First-principles data

When Fm-3m Pt(100) on I4/mmm SrO2(001) is calculated with r²SCAN+rVV10, the minimum interfacial distance is 1.97 Å and the interface dipole is 1.51 eV. We ran a dielectric-dependent hybrid + spin-orbit coupling on the Bi0.5La0.5InO3/Ba0.5Sr0.5Sn0.25Ti0.75O3 heterojunction (substrate: PrScO3(001)) and found that its valence band offset E_v(Bi0.5La0.5InO3) − E_v(Ba0.5Sr0.5Sn0.25Ti0.75O3) is 0.581 eV, its calculated band gap of Bi0.5La0.5InO3 is 4.017 eV and its calculated band gap of Ba0.5Sr0.5Sn0.25Ti0.75O3 is 3.510 eV. When a-HfSiO4 with a crystalline Ta3MoN4 overlayer, with 7 O/nm² at the interface is calculated with r²SCAN with HSE06 band edges (remark: a learned potential made the glass; doubtful), the Schottky barrier to the valence band is 2.958 eV. When Fd-3m LaPt2(100) on Pnma GeS(001) is calculated with r²SCAN+rVV10, the minimum interfacial distance is 2.40 Å and the interface dipole is -1.08 eV. We ran r²SCAN+rVV10 on Pnnm CaBr2(100) on P4/nmm Ba2OTe(001) and found that its ideal work of separation is 0.14 J/m2, its minimum interfacial distance is 3.53 Å and its interface dipole is -0.09 eV. We ran r2SCAN on the interface between a-Ta0.9Pr0.1O2.4 and GaN (remark: a learned potential made the glass) and found that its mass density of the insulator is 6.926 g/cm³ and its ε_∞ of the gate dielectric is 3.963. We ran r²SCAN+rVV10 on bilayer CoPtTe4 and found that its interfacial normal stiffness is 89.4 GPa/nm, its shear stiffness per unit area is 26.4 GPa/nm and its interlayer gap between outermost atomic planes is 2.751 Å. We ran r2SCAN on 4H-SiC(000-1) covered by Ti3Ga and found that its interface energy E_int is 0.28 J/m2. When NiSi2(110)/Si(110) junction with Y replacing Ni at the interface (1.59×10¹⁴ per cm²) is calculated with r2SCAN (remark: another sort of site lies lower; a lone dopant may differ; an idealized interface; this method failed its lab check), the site energy w.r.t. the main interface site (substitutional, bulk-like Si) is 1.37 eV, the ΔE(X_Ni, interface) vs. main interface site is 0.00 eV, the energy with respect to the main interfacial site when replacing silicon in the first atomic layer of NiSi2 is -1.47 eV, the energy at the Ni site in bulk NiSi2 relative to the main interface site is 2.38 eV and the energy at the Si site in bulk NiSi2 relative to the main interface site is -0.03 eV. When a-Al2O3 with a W3V overlayer is calculated with r2SCAN (remark: a learned potential made the glass), the vacuum work function of the electrode cleaved from the insulator is 4.117 eV and the rigid work of separation is 2.559 J/m2. When ZnS(110) [F-43m] on a LaAlO3(110) [Pm-3m] substrate is calculated with r²SCAN+rVV10, the ideal work of separation is 1.37 J/m2, the minimum interfacial distance is 2.00 Å and the interface dipole is 1.45 eV. We ran r²SCAN+rVV10 on P21/m MoTe2(001) on Fm-3m ThP(100) and found that its ideal work of separation is 0.89 J/m2, its minimum interfacial distance is 3.13 Å and its contact potential difference Φ(MoTe2) − Φ(ThP) is 1.77 eV.